Simulation summary

[the learned potential PET-MAD] Ti2Sn (space group P63/mmc, No. 194): E(lowest other structure found) − E(crystal) from an ML potential at its own optimized geometries = 7 meV/atom